First-principles data

Compound	Space group	Functional	Photon energy hν at the 1 per micron onset of direct absorption [eV]	Theoretical onset energy in excess of the band gap Eg [eV]	Photon energy hν at the 10 per micron onset of direct absorption [eV]	Optical absorption coefficient for vertical transitions at a wavelength of 589 nm [per μm]	Maximum theoretical PV efficiency for a 0.5-micrometer-thick absorber (direct absorption only) [%]
Th(SO4)(OH)2	Pnma	r2SCAN shifted to the HSE06 gap	7.44	0.09	7.56	0.00	0.0
C3H10Br3HgN	P21/c	r2SCAN+rVV10 shifted to the HSE06 gap	3.80	0.02	4.01	0.00	0.3
Cs2NaIrH6	P-3m1	r2SCAN shifted to the HSE06 gap with spin–orbit coupling	4.06	0.53	5.18	0.00	0.0
SrCuVO4(OH)	P212121	r2SCAN shifted to the HSE06 gap	4.20	0.22	4.38	0.00	0.0
CsMnI2Br	I4cm	r2SCAN+U+rVV10 shifted to the HSE06 gap	3.61	0.20	4.03	0.00	0.8
K2Pb2Ti2O7	P-3	r2SCAN shifted to the HSE06 gap with spin–orbit coupling	4.15	0.17	4.52	0.00	0.0
La2Fe2O3S2	I4/mmm	r2SCAN shifted to the HSE06 gap	3.27	0.22	3.32	0.00	2.0
RbK3Mo2O8	P-3m1	r2SCAN shifted to the HSE06 gap	6.08	0.05	6.14	0.00	0.0
ZnBeSe2	Pmn21	r2SCAN shifted to the HSE06 gap	3.59	0.16	4.63	0.00	1.0
C2H5N9O	P21/c	r2SCAN+rVV10 shifted to the HSE06 gap	5.20	0.04	5.23	0.00	0.0
Fr3Li2F5	Fmm2	r2SCAN shifted to the HSE06 gap with spin–orbit coupling	7.02	0.42	8.11	0.00	0.0
C20H18Br2O4	P-1	r2SCAN+rVV10 shifted to the HSE06 gap	3.79	0.13	3.84	0.00	0.3
NiCoP2S6	C2	r2SCAN+rVV10 shifted to the HSE06 gap	2.94	0.07	3.50	0.00	5.2
SrCeV2O8	I-4m2	r2SCAN shifted to the HSE06 gap	3.08	0.02	3.16	0.00	3.6
LiLaW2O8	P-1	r2SCAN shifted to the HSE06 gap	5.16	0.10	5.50	0.00	0.0
NaGaBr4	Pnma	r2SCAN+rVV10 shifted to the HSE06 gap	4.82	0.05	5.28	0.00	0.0
C4H4CaO6	C2/c	r2SCAN+rVV10 shifted to the HSE06 gap	6.42	0.11	6.88	0.00	0.0
Rb4U3PuO12	I4/mmm	r2SCAN+U shifted to the HSE06 gap	3.15	0.31	4.45	0.00	2.7
PbSbO(PO4)	P-1	r2SCAN shifted to the HSE06 gap	4.54	0.57	4.80	0.00	0.0
stillwellite-type LaSiBO5	P31	r2SCAN shifted to the HSE06 gap	7.25	0.07	7.82	0.00	0.0
KCoSbF6	P3	r2SCAN+U shifted to the HSE06 gap	4.93	0.12	5.89	0.00	0.0
MnHClF2	P21/m	r2SCAN+U+rVV10 shifted to the HSE06 gap	6.05	0.28	6.30	0.00	0.0
La13Gd3O24	P1	r2SCAN shifted to the HSE06 gap	5.26	0.21	5.72	0.00	0.0
MgNiO2	R-3m	r2SCAN+U shifted to the HSE06 gap	5.32	0.18	5.45	0.00	0.0
TlCdMnCl5	C2/c	r2SCAN+U+rVV10 shifted to the HSE06 gap	4.69	0.09	5.34	0.00	0.0
KGaCr2O8	P-3	r2SCAN shifted to the HSE06 gap	4.04	0.15	4.13	0.00	0.0
Mg3Cr4(PO4)6	P-1	r2SCAN+U shifted to the HSE06 gap	4.67	0.30	5.53	0.00	0.0
C28H18Br4CuF2N2O2	C2	r2SCAN+rVV10 shifted to the HSE06 gap	2.97	0.01	3.92	0.00	1.8
K4NaI5	R-3m	r2SCAN shifted to the HSE06 gap with spin–orbit coupling	4.63	0.02	5.69	0.00	0.0
Cs2NaCaBr5	Cmc21	r2SCAN+rVV10 shifted to the HSE06 gap	5.45	0.09	6.36	0.00	0.0
Mg2MnSnO6	R3	r2SCAN+U shifted to the HSE06 gap	3.62	0.24	3.79	0.00	0.7
Li2BaHfCl8	C2/m	r2SCAN+rVV10 shifted to the HSE06 gap	5.19	0.39	5.53	0.00	0.0